DFT results

DFT-r2SCAN predicts that an O atom (bonded to 1 In and 2 Ga; 2.96 Å from the defect) at an O vacancy (charge 0; the missing O was bonded to 3 Ga; nearest metals Ga at 1.4 Å, Ga at 1.7 Å, Ga at 2.8 Å, Ga at 3.1 Å and Ga at 3.3 Å) in amorphous In-Ga oxide (In:Ga = 1:5) (remark: not checked against measurements; a learned potential made the glass; includes a lasting rearrangement of the glass; with the core hole its sign may differ) has an O 1s binding energy shift in the initial-state approximation, relative to the O mean in the pristine film of -0.17 eV and an O 1s binding energy shift in the initial-state approximation, relative to the same atom without the defect of -0.14 eV.
DFT-r2SCAN predicts that an O atom (bonded to 1 In, 1 Ga and 1 Zn; 2.91 Å from the defect) at an O vacancy holding one H (charge -1; as H on metal; the missing O was bonded to 1 In, 1 Ga and 1 Zn; nearest metals Zn at 1.7 Å, In at 2.0 Å, Ga at 2.6 Å, Ga at 3.4 Å and Ga at 3.6 Å) in a-InGaZnO4 obtained at a quenching rate of 3 K ps⁻¹ (remark: not checked against measurements; a learned potential made the glass; metals trap two of the electrons, and in HSE06 such forms are almost never as stable as charge +1; without the cell's charged background, about 0.2 eV higher per unit of positive charge; with the core hole its sign may differ) has an O 1s binding energy shift in the initial-state approximation, relative to the O mean in the pristine film of -0.02 eV and an O 1s binding energy shift in the initial-state approximation, relative to the same atom without the defect of 0.07 eV.
DFT-r2SCAN gives an O atom (bonded to 3 In; 3.65 Å from the defect) at an O vacancy (charge 0; the missing O was bonded to 3 In; nearest metals In at 1.7 Å, In at 2.1 Å, In at 3.4 Å, In at 3.6 Å and In at 3.8 Å) in amorphous In-Zn oxide (In:Zn = 2:1) (remark: not checked against measurements; a learned potential made the glass; it may ionize in a larger cell; with the core hole its sign may differ) an O 1s binding energy shift in the initial-state approximation, relative to the O mean in the pristine film of -0.64 eV and an O 1s binding energy shift in the initial-state approximation, relative to the same atom without the defect of -0.07 eV.
DFT-r2SCAN predicts that an O atom (bonded to 1 In and 2 Ga; 3.94 Å from the defect) at interstitial H (charge -1; as H on metal; nearest metals In at 1.9 Å, In at 2.1 Å, Ga at 2.8 Å, In at 3.0 Å and Ga at 3.0 Å) in amorphous In-Ga-Zn-O (In:Ga:Zn = 1:4:1) (remark: not checked against measurements; a learned potential made the glass; usually not the lowest form at this charge; without the cell's charged background, about 0.2 eV higher per unit of positive charge; with the core hole its sign may differ) has an O 1s binding energy shift in the initial-state approximation, relative to the O mean in the pristine film of 0.25 eV and an O 1s binding energy shift in the initial-state approximation, relative to the same atom without the defect of -0.20 eV.
DFT-r2SCAN predicts that an O atom (neighbours Ga at 1.83 Å (which has 4 O), Ga at 1.87 Å (5 O), Ga at 1.88 Å (4 O)) in amorphous Ga-Zn oxide (Ga:Zn = 5:1) (defect-free, quenched sample 4) (remark: not checked against measurements; a learned potential made the glass) has an O 1s binding energy shift in the initial-state approximation, relative to the O mean in the pristine film of 0.28 eV.
DFT-r2SCAN predicts that an O atom (bonded to 1 In, 2 Ga and 1 Zn; to 1 In and 2 Ga without the defect; 1.97 Å from the defect) at an O vacancy with one H 3.9 Å away (charge -1; as H on metal; the missing O was bonded to 1 In and 2 Ga; the metals nearest to the vacant site are In at 1.4 Å, Ga at 1.7 Å, Zn at 2.2 Å, Ga at 2.8 Å and Zn at 3.6 Å) in amorphous In-Ga-Zn oxide (In:Ga:Zn = 1:2:1) (remark: not checked against measurements; a learned potential made the glass; metals trap two of the electrons, and in HSE06 such forms are almost never as stable as charge +1; without the cell's charged background, about 0.2 eV higher per unit of positive charge; with the core hole its sign may differ) has an O 1s binding energy shift in the initial-state approximation, relative to the O mean in the pristine film of -0.11 eV and an O 1s binding energy shift in the initial-state approximation, relative to the same atom without the defect of 0.41 eV.
DFT-r2SCAN predicts that an O atom (bonded to 2 Ga and 1 Zn; 2.95 Å from the defect) at interstitial H (charge -1; as a hydroxyl; nearest metals Ga at 2.4 Å, Zn at 2.5 Å, Zn at 2.7 Å, Ga at 3.2 Å and Ga at 3.2 Å) in amorphous GaZnO_x (Ga/Zn = 2/1) (remark: not checked against measurements; a learned potential made the glass; metals trap two of the electrons; without the cell's charged background, about 0.2 eV higher per unit of positive charge; with the core hole its sign may differ) has an O 1s binding energy shift in the initial-state approximation, relative to the O mean in the pristine film of 0.13 eV and an O 1s binding energy shift in the initial-state approximation, relative to the same atom without the defect of -0.29 eV.
DFT-r2SCAN predicts that an O atom (bonded to 2 Ga and 1 Zn; to 2 Ga and 2 Zn without the defect; 3.06 Å from the defect) at an O vacancy holding one H (charge +1; as H on metal; the missing O was bonded to 2 Ga and 1 Zn; nearest metals Ga at 1.6 Å, Ga at 2.0 Å, Zn at 2.5 Å, Zn at 3.1 Å and Zn at 3.3 Å) in amorphous Ga-Zn oxide (Ga:Zn = 1:1) (remark: not checked against measurements; a learned potential made the glass; without the cell's charged background, about 0.2 eV higher per unit of positive charge; with the core hole its sign may differ) has an O 1s binding energy shift in the initial-state approximation, relative to the O mean in the pristine film of -0.23 eV and an O 1s binding energy shift in the initial-state approximation, relative to the same atom without the defect of -0.71 eV.